DFT results

SevenNet-l3i5 (machine-learned potential) run on Cs2MgPbSe3S (Cm) finished: E_form = -0.9 eV per atom
WC run on LaNbSe4 (P2/c) (remark: doubtful: it includes the strain energy of another functional's geometry) finished: E_form = -1.2 eV per atom
PBEsol run on In2AlP2As (P3m1) finished: E_form = -0.3 eV per atom
HSE06 run on TaRh2Ni (P4/mmm) (remark: doubtful: it includes the strain energy of another functional's geometry) finished: E_form = -0.6 eV per atom
r²SCAN run on lutetium nitride (Lu2N) (R-3m) finished: E_form = -1.3 eV per atom
SCAN+rVV10 run on K2YO6Cl (Fm-3m) finished: E_form = -1.3 eV per atom
PBEsol run on Fe-Ru-Co-Ga compound Fe2RuCo3Ga6 (C2/m) finished: E_form = -0.3 eV per atom
r2SCAN+D3(BJ)-ATM run on indium gallium aluminum phosphide (In3Ga2AlP6) (C222) finished: E_form = -0.5 eV per atom
PBEsol run on Sr2Ni2Ru2Si3Ge (C2) finished: E_form = -0.6 eV per atom
SCAN run on strontium zinc copper arsenide (Sr2ZnCuAs2) (P-6m2) finished: E_form = -0.8 eV per atom
PBEsol run on BaNiSO (Cmcm) finished: E_form = -1.5 eV per atom
PET-MAD-S 1.6 (machine-learned potential) run on LiClF6 (R-3) (remark: doubtful: it relaxed to a cell whose proportions differ from the given one's by over 8%) finished: E_form = -1.2 eV per atom
AM05 run on Hf4AlPC2 (P-6m2) finished: E_form = -0.9 eV per atom
LDA run on InGa6P5As2 (R3m) (remark: doubtful: it includes the strain energy of another functional's geometry) finished: E_form = -0.3 eV per atom
LDA run on Ga4Al3N3Sb4 (R3m) (remark: doubtful: it includes the strain energy of another functional's geometry) finished: E_form = 0.0 eV per atom
r²SCAN run on indium gallium aluminum antimonide (InGa2AlSb4) (R3m) finished: E_form = -0.2 eV per atom
r²SCAN run on Ag2HgGeS3Te (Cm) finished: E_form = -0.2 eV per atom
PET-OMAD-S (machine-learned potential) run on CuAlSeS (Pm) finished: E_form = -0.6 eV per atom
r²SCAN run on Hf-Ta-In-Al compound HfTaInAl (P4mm) finished: E_form = -0.2 eV per atom
optB86b-vdW run on Mg-Y-Zn compound MgY2Zn (Fm-3m) finished: E_form = -0.2 eV per atom
RPA@r2SCAN run on molybdenum gallium carbide (Mo2GaC) (R3m) finished: E_form = -0.1 eV per atom
PBEsol run on InAlPAs (R3m) finished: E_form = -0.3 eV per atom
r2SCAN+SOC run on calcium tantalum phosphide (CaTaP2) (R-3m) finished: E_form = -1.1 eV per atom
BLYP run on Hf-W-Cr compound Hf4WCr (P4/mmm) (remark: doubtful: it includes the strain energy of another functional's geometry) finished: E_form = 0.1 eV per atom